Simulation summary

intermetallic NiPd (101̄0) in P3̄m1, #164 (9.3 Å thick film) was studied in MEAM (force field), where its E_surf equals 1.3 J/m².

the indium aluminum sulfide InAlS₃ in R32, #155 was studied in DFT (PBEsol), where its hole effective mass (harmonic mean over directions) equals 0.647 m_e, its Voigt–Reuss–Hill shear modulus equals 36.52 GPa, its modulus of elasticity (Hill average) equals 96.75 GPa, its elastic stiffness constant C11 equals 150.9 GPa, its elastic stiffness constant C12 equals 77.41 GPa and its elastic stiffness constant C13 equals 57.30 GPa.

Within rev-vdW-DF2, WMo3Se2Te6 in Pmm2 is found to have a cell parameter a of 3.478 Å, a b lattice parameter of 13.87 Å and a lattice parameter c of 6.019 Å.

Within vdW-DF-C09, ordered Ta₀.₈Nb₀.₂C (100) in C2/m, #12 (13.7 Å thick film) is found to have an electronic density of states near the Fermi level (within about 0.2 eV) of 0.274 states/eV per atom.

Within SevenNet-l3i5+D3(BJ) (machine-learned potential), germanium replacing nitrogen (Ge_N) in wurtzite AlN in P6₃mc, #186 (biaxial ε_∥ = +2.4% on (0001), doping level 1/24) is found to have an energy of substitution of 7.3 eV.

Within DFT (PBEsol), the (100) surface of La2Ni2In in P4/mbm (11.3 Å film) is found to have an E_surf of 1.2 J/m².

Gold replacing palladium (Au_Pd) in palladium selenide PdSe₂ in Pa3̄, #205 (1 out of 8) was studied in WC, where its electronic density of states near the Fermi level (within about 0.4 eV) equals 0.545 states/eV per atom.

Within DFT (PBE), the (010) surface of TiTaAl4 in Amm2 (3.9 Å film) is found to have an E_vac − E_F of 4.2 eV.

Within DFT (PBEsol), NbGeCSi (112̄0) in P3m1, #156 (5.5 Å thick film) is found to have an average nearest-neighbour interatomic distance of 2.068 Å, a separation of the film's two opposite outermost atomic planes of 4.447 Å and a closest atom–atom distance of 1.883 Å.

The (11-20) surface of CoAgAl in P3m1 (7.0 Å film) was studied in r2SCAN meta-GGA, where its E_vac − E_F equals 4.3 eV.

A neutral Te-on-Se antisite (site 1 of 5) in W2Mo2Se5Te3 in Cm (24-atom cell, from the pure elements) was studied in DFT-LDA (remark: doubtful: it includes the strain energy of another functional's geometry), where its formation energy equals 0.6 eV.

Within revPBE, the (100) surface of AgAuSn in I4mm (3.7 Å film) (remark: doubtful) is found to have an electronic density of states near the Fermi level (within about 0.2 eV) of 0.625 states/eV per atom.

the indium gallium arsenide In₂GaAs₃ in Imm2, #44 was studied in r2SCAN meta-GGA, where its calculated widest DOS gap near the Fermi level E_F equals 0.231 eV and its calculated occupied-unoccupied gap equals 0.231 eV.

A 2D sheet of BiSbTe₃ in P2₁/m, #11 (layer number N = 1) was studied in PBE+D3(BJ), where its ionization potential equals 5.1 eV.

The (0001) surface of alpha-quartz GeO2 in P3221 (7.7 Å film) was studied in HSE06 hybrid DFT, where its ionization potential equals 9.6 eV.

SnGe3 in P-4m2 was studied in DFT (PBE), where its electronic density of states near the Fermi level (within about 0.4 eV) equals 0.074 states/eV per atom.